At the ωB97M-V//ωB97X-D3(BJ) level, the gas-phase dissociative ionization e⁻ + Rh(PF3) → Rh⁺ + PF3 + 2 e⁻ (remark: not checked against measurements; an atom's spin-orbit lowering may be too small) shows a thermochemical threshold at 0 K of 9.38 eV.

According to B2GP-PLYP-D3(BJ)//ωB97X-D3(BJ), the dissociative attachment process e + CF3CF2CHF2 → F⁻ + CHF2CFCF3 in the gas phase (parent molecule: 1,1,1,2,2,3,3-heptafluoropropane) (remark: not checked against measurements) has a thermochemical threshold at 0 K of 1.52 eV.

According to PBE0-D3(BJ)//ωB97X-D3(BJ), electron-impact ion-pair formation from gas-phase B(PH3) giving PH3⁺ + B⁻ (remark: not checked against measurements; a ground state's spin is unsure) has a thermochemical threshold at 0 K of 9.95 eV.

At the r²SCAN-D4//ωB97X-D3(BJ) level, the dissociative attachment process e + MoCl3 → Cl⁻ + MoCl2 in the gas phase (remark: not checked against measurements) shows a thermochemical threshold at 0 K of 0.47 eV.